Simulation summary

Within r2SCAN on HSE06 geometries, Si on Y's site in cubic Y2O3 (Ia-3) (charge 0, spin 1/2, on the Y site with 6 O at a mean 2.28 Å, about C1 symmetry, nucleus: Si with 4 O at 1.66 to 1.69 Å, part of the defect, 3.77 Å from the atom with the most spin) (remark: this charge is never the stable one) is found to have a site spin magnetisation (Voronoi-cell integration) of 0.006 electrons.
The ligand transfer F* + B(CH3)3 → CH3* + BF(CH3)2, which hands CH3 to a top Ga atom (originally bonded to 3 F and 2 O) on β-Ga2O3(010) slab with a fluorinated surface holding 11.6 F per nm² (simulation cell with a 1.37 nm² cross-section parallel to the surface) was studied in transition-state theory on rev-vdW-DF2//r2SCAN+rVV10 (remark: r2SCAN+rVV10 missed its lab check on barriers; the surface is metastable, as it has a lower form), where its log10 of the surface reaction rate constant in s⁻¹ at 150 °C, from the adsorbed state equals 7.9, its log10 of the surface reaction rate constant in s⁻¹ at 250 °C, from the adsorbed state equals 8.8 and its log10 of the surface reaction rate constant in s⁻¹ at 350 °C, from the adsorbed state equals 9.3.
The band of the antisymmetric La-F stretch of F bonded to three La (mixed with the antisymmetric La-F stretch of F bonded to four La; La-F stretch of F bonded to three La; 4 modes per cell) on fluorinated hexagonal La2O3(0001), with 15.0 F per nm² (1.2 nm² cell) was studied in rev-vdW-DF2 (remark: one of several forms of this termination), where its average length of the stretching bonds equals 2.424 Å.
a 3-layer stack of MoSi2N4 in AbBcBbA CaAbAaC AcCbCcA stacking (atomic planes listed from the bottom, A/B/C for anions and a/b/c for cations) was studied in optB86b-vdW (remark: not checked against measurements; this method probably binds layers somewhat too strongly), where its interlayer binding energy per van der Waals gap equals 28.12 meV/Å^2.
Within PBEsol, N interstitial at a prismatic ⟨a⟩ edge dislocation in Zr (P6_3/mmc) (Burgers vector b = 1/3⟨11-20⟩, dislocation line ∥ [0001], glide plane (1-100), defect spacing along the line 10.2 Å) (remark: the same calculation in r2SCAN missed its lab check in other metals) is found to have a segregation energy to the dislocation, sign chosen so that positive means attraction of 0.11 eV.
A Zn atom (bonded to 4 O at 1.88 to 1.98 Å) in amorphous In-Zn-O with In:Zn = 2:1 (non-defective cell, melt-quench realization 8) was studied in LAK on r2SCAN geometries (remark: such values missed their lab check; a learned potential made the glass; the sign means little, as η is near 1), where its ⁶⁷Zn quadrupolar coupling constant C_Q equals 16.0 MHz.
the reaction MoCp(CO)2(NO)* → Mo(CO)2(NO)* + (Cp)* on Mo(321) precovered with 10.8 H per nm² (1.67 nm² cell) was studied in RPBE//rev-vdW-DF2 (remark: an adsorbed state may be short-lived; the barrier may be far too high, as the path may not begin at the reactant's lowest pose; only an estimate, as no saddle converged), where its activation energy from the adsorbed reactant equals 2.61 eV.
Within PBE0-D3(BJ)/SMD//B3LYP-D4, HF2⁻ attack, with NH4⁺, on the Si-Si bond of SiHF-Si in water, at an edge site of a ten-atom Si cluster capped with H that models a Si(100) surface (1 M pre-complexed etchant, +3 explicit H2O, associative route) (remark: this method missed its lab check; no saddle was found, so a constrained structure stands in for it) is found to have a Gibbs free energy of TS2 (Si–Si bond cleavage) relative to the separated reactants at 25 °C of 65.0 kJ/mol.
Within PBE0-D3(BJ)/SMD//B3LYP-D4, the HF-induced splitting of the Si–N bond in a water-solvated silicon nitride cluster (SiF3-NHSiH3) (extra explicit waters: 2, etchant: 1 M, mechanism: associative) (remark: this method missed its lab check; no saddle was found, so a constrained structure stands in for it) is found to have a free energy of the Si–N bond-breaking transition state TS4 relative to the isolated reactants at 25 °C of 1.2 kJ/mol.
A gallium-for-zirconium substitution neighboring an aluminum-for-zirconium substitution in monoclinic ZrO2 (charge -1, spin 1/2, about C1 symmetry, nucleus: O with 1 Al at 1.94 Å and 1 Zr at 2.23 Å, with the most spin) was studied in HSE06 (remark: this charge is never the stable one), where its smallest-magnitude principal value of the ¹⁷O hyperfine tensor equals 75.3 MHz, its oxygen-17 hyperfine interaction tensor eigenvalue with the middle absolute value equals 76.1 MHz, its largest-magnitude principal value of the ¹⁷O hyperfine tensor equals -292 MHz and its A_iso^core(¹⁷O) equals 105 MHz.
the gas-phase ion-pair formation e⁻ + PtMe2(PMe3) → PtMe2⁻ + PMe3⁺ + e⁻ was studied in PBE0-D3(BJ)//ωB97X-D3(BJ) (remark: not checked against measurements), where its minimum energy thermochemically required for the reaction at 0 K equals 8.55 eV.
Within HSE06 ΔSCF on r2SCAN geometries, a silicon-on-carbon antisite defect neighboring a boron-for-carbon substitution in 4H-SiC (4H polytype, charge -1, on the C site with 4 Si at 1.89 Å, atom: Si with 4 Si at 2.14 to 2.15 Å, part of the defect) (remark: such values missed their lab check; the frozen core may make Si's shifts 10 to 20% too large) is found to have a Si 2p XPS chemical shift vs. the mean of all silicon sites in the defect-free crystal of -3.57 eV.